Simulation summary

Formula; System; Theory; Remark; Result
wet-chemical Si-Si bond oxidation by aqueous peracetic acid in a SiH2(OH)-SiH2F cluster representing silicon; 3 further explicit waters, etchant at 1 mol/L, multistep oxidation; LC-ωPBE-D3(BJ)/SMD//B3LYP-D4; "this method missed its lab check; the change with temperature is unreliable"; log10 of the Eyring rate per bond in s⁻¹ (80 °C, 1 mol/L of etchant) -0.8
the aqueous cleavage of the Si-Si bond of Si(OSiH3)(SiH3)(OH)-SiH3 (a cluster model of silicon with oxygen) by water; 3 further explicit waters, in pure water, associative path; r2SCAN-D4/SMD//B3LYP-D4; "this method missed its lab check; the change with temperature is unreliable"; "log10 of the Eyring rate per bond in s⁻¹ (80 °C, in pure water) 0.0; log10 of the Eyring rate per bond in s⁻¹ (160 °C, in pure water) 0.7"
the aqueous cleavage of the Zn-O bond of Zn(OH)(H2O)2-OIn(OH)2(H2O) (a cluster model of an oxide of In, Ga, Zn or Sn, such as IGZO or ITO) by H3PO4; 3 further explicit waters, etchant at 1 mol/L, a path on which the metal first binds the new group; r2SCAN-D4/SMD//B3LYP-D4; "this method missed its lab check; the change with temperature is unreliable; the metal has fewer neighbors than in many solids, so may react far more easily than its film; the metal may hold too few waters; ωB97M-V's barriers on metals are below measured ones; forms with a further bridge, which can be much lower, were left out"; "log10 of the Eyring rate per bond in s⁻¹ (80 °C, 1 mol/L of etchant) 8.1; log10 of the Eyring rate per bond in s⁻¹ (160 °C, 1 mol/L of etchant) 8.9"
aqueous cleavage of the Si-O bond of Si(CH3)3-OSi(OH)3 (a cluster model of a silylated oxide or low-k film) by HF; 3 further explicit waters, etchant at 1 mol/L, associative path; ωB97M-V/C-PCM//B3LYP-D4; "this method missed its lab check; the change with temperature is unreliable"; log10 of the Eyring rate per bond in s⁻¹ (80 °C, 1 mol/L of etchant) -8.0
Si–O bond cleavage in Si(OH)2F-OH by HF with H3O⁺ in aqueous solution; 3 further explicit waters, etchant at 1 mol/L, its parts already together, associative path; LC-ωPBE-D3(BJ)/SMD//B3LYP-D4; "this method missed its lab check; the change with temperature is unreliable"; log10 of the Eyring rate per bond in s⁻¹ (80 °C, 1 mol/L of preassociated etchant) 3.6
aqueous wet-etch step in which two HF together break the Zr-O bond of the ZrO2 model Zr(OH)3-OZr(OH)3; 3 further explicit waters, etchant at 1 mol/L, its parts already together, a path on which the metal first binds the new group; LC-ωPBE-D3(BJ)/SMD//B3LYP-D4; "this method missed its lab check; the change with temperature is unreliable; the metal has fewer neighbors than in many solids, so may react far more easily than its film; the metal may hold too few waters; ωB97M-V's barriers on metals are below measured ones; forms with a further bridge, which can be much lower, were left out"; log10 of the Eyring rate per bond in s⁻¹ (80 °C, 1 mol/L of preassociated etchant) 5.0
the aqueous cleavage of the Si-Si bond of SiH2-Si on an edge of a ten-atom cage cut from silicon and capped with H, as on a (100) face (a cluster model of silicon) by OH⁻; 3 further explicit waters, etchant at 1 mol/L, associative path; LC-ωPBE-D3(BJ)/SMD//B3LYP-D4; "this method missed its lab check; the change with temperature is unreliable"; log10 of the Eyring rate per bond in s⁻¹ (80 °C, 1 mol/L of etchant) 1.3
aqueous cleavage of the Si-O bond of Si(OH)2-O in the ring Si(OH)2O(SiH2O)4 (a cluster model of SiO2) by HF2⁻; 3 further explicit waters, etchant at 1 mol/L, associative path; ωB97M-V/C-PCM//B3LYP-D4; "this method missed its lab check; the change with temperature is unreliable"; log10 of the Eyring rate per bond in s⁻¹ (80 °C, 1 mol/L of etchant) 3.8
reaction of the OH⁻ anion with SiF3–OSi(OH)3 (model compound for SiO2) that cleaves the Si–O linkage in water; 3 further explicit waters, etchant at 1 mol/L, associative path; DLPNO-CCSD(T)/CBS//B3LYP-D4 plus ωB97M-V/SMD solvation; "this method missed its lab check; the change with temperature is unreliable"; log10 of the Eyring rate per bond in s⁻¹ (80 °C, 1 mol/L of etchant) 0.0
wet-etch step in which H3PO4 in water breaks the Ga-As bond of the GaAs cluster model Ga(OH)2(H2O)-AsH2; 4 further explicit waters, etchant at 1 mol/L, a path on which the metal first binds the new group; ωB97M-V/C-PCM//B3LYP-D4; "this method missed its lab check; the change with temperature is unreliable; the metal has fewer neighbors than in many solids, so may react far more easily than its film; the metal may hold too few waters; ωB97M-V's barriers on metals are below measured ones"; "log10 of the Eyring rate per bond in s⁻¹ (80 °C, 1 mol/L of etchant) -2.9; log10 of the Eyring rate per bond in s⁻¹ (160 °C, 1 mol/L of etchant) 0.0"
Si–O scission (cluster: Si(CH3)3-OH, model for: low-k OSG, etchant: aq. HF2⁻); 3 further explicit waters, etchant at 1 mol/L, direct path with no adduct; r2SCAN-D4/SMD//B3LYP-D4; "this method missed its lab check; the change with temperature is unreliable"; log10 of the Eyring rate per bond in s⁻¹ (80 °C, 1 mol/L of etchant) -0.1
the aqueous cleavage of the Sn-N bond of Sn(OH)3-NHSn(OH)3 (a cluster model of the oxidised surface of a nitride of Sn) by HF; 3 further explicit waters, etchant at 1 mol/L, a path on which the metal first binds the new group; r2SCAN-D4/SMD//B3LYP-D4; "this method missed its lab check; the change with temperature is unreliable; the metal has fewer neighbors than in many solids, so may react far more easily than its film; the metal may hold too few waters; ωB97M-V's barriers on metals are below measured ones; forms with a further bridge, which can be much lower, were left out"; log10 of the Eyring rate per bond in s⁻¹ (80 °C, 1 mol/L of etchant) 4.4
wet-chemical Si-Si bond oxidation by aqueous peracetic acid in a SiF3-Si(SiH3)3 cluster representing silicon; 3 further explicit waters, etchant at 1 mol/L, multistep oxidation; ωB97M-V/C-PCM//B3LYP-D4; "this method missed its lab check; the change with temperature is unreliable"; log10 of the Eyring rate per bond in s⁻¹ (80 °C, 1 mol/L of etchant) 2.4
aqueous cleavage of the B-N bond of B(OH)2-NHBH2 (a cluster model of boron nitride) by acid hydrolysis with H3O⁺; 3 further explicit waters, etchant at 1 mol/L, associative path; DLPNO-CCSD(T)/CBS//B3LYP-D4 plus ωB97M-V/SMD solvation; "this method missed its lab check; the change with temperature is unreliable; probably too high, as the hydronium must stay beside the bond"; "log10 of the Eyring rate per bond in s⁻¹ (80 °C, 1 mol/L of etchant) -4.5; log10 of the Eyring rate per bond in s⁻¹ (160 °C, 1 mol/L of etchant) -3.1"
aqueous oxidation of the Si-H bond of SiH(SiH3)2-H (a cluster model of silicon) by H2O2 with H3O⁺; 3 further explicit waters, etchant at 1 mol/L, its parts already together, one-step oxidation; PBE0-D3(BJ)/SMD//B3LYP-D4; "this method missed its lab check; the change with temperature is unreliable"; log10 of the Eyring rate per bond in s⁻¹ (80 °C, 1 mol/L of preassociated etchant) -6.0
aqueous cleavage of the Si-Si bond of SiH2-SiH2 in the ring SiH2(SiH2)3 (a cluster model of amorphous silicon) by HF; 3 further explicit waters, etchant at 1 mol/L, associative path; DLPNO-CCSD(T)/CBS//B3LYP-D4 plus ωB97M-V/SMD solvation; "this method missed its lab check; the change with temperature is unreliable"; log10 of the Eyring rate per bond in s⁻¹ (80 °C, 1 mol/L of etchant) -1.4